Calculated properties

We ran r2SCAN+rVV10 on MnP2S6 (C2) and found that its magnetization M is 0.0 μB/atom.
When Ca$_{2}$PdAuP$_{2}$ (P$\bar{6}$m2) is calculated with r2SCAN, the VLT (10 nm film) is 40 %, the hyperbolic bandwidth is 0.43 eV and the mean imaginary part of the interband dielectric function from 800 to 2500 nm is 10.
We ran r2SCAN on Sr$_{3}$RhCu (P2$_{1}$/m) and found that its CIELAB lightness L* is 77, its a* is -1, its color parameter b* is 2 and its CIELAB chroma is 2.
When CsBC$_{3}$ClF$_{9}$ (P2$_{1}$3) is calculated with r2SCAN, the mean Bader atomic volume of cesium is 36.6 Å^3, the mean Bader atomic volume of boron is 2.2 Å^3, the mean Bader atomic volume of carbon is 4.8 Å^3, the mean Bader atomic volume of chlorine is 31.4 Å^3 and the mean Bader atomic volume of fluorine is 15.3 Å^3.
We ran r2SCAN on Y$_{2}$IrGeSi (C2/m) and found that its density of states at the Fermi level is 0.40 per eV per atom.
We ran r2SCAN on Ga$_{4}$SnS$_{7}$ (Pc) and found that its hole eff. mass (23° from a) is 1.3 mₑ, its b-axis hole effective mass is 1.6 mₑ and its hole mass m$_{h}$ at 6 degrees from [101] is 7.7 mₑ.
We ran r2SCAN on Mg3Rh2Ga4 (C2/m) and found that its ⟨q$_{Bader}$⟩(Mg) is 1.57 e, its ⟨q$_{Bader}$⟩(Rh) is -1.70 e and its ⟨q$_{Bader}$⟩(Ga) is -0.33 e.
We ran r2SCAN on YSeF (P$\bar{6}$m2) and found that its C$_{11}$ is 187 GPa, its C$_{12}$ is 100 GPa, its C$_{13}$ is 41.6 GPa, its C$_{33}$ is 169 GPa and its C$_{44}$ is 45.4 GPa.